- molybdenum(IV) telluride (MoTe2), substitutional Sb on the Te site in a sheet, 12.5% Sb: revTPSS (remark: doubtful) work function 4.81 eV